First-principles data

- Hf4WCN4 (space group I4mm): r2SCAN formation enthalpy -1.4 eV atom⁻¹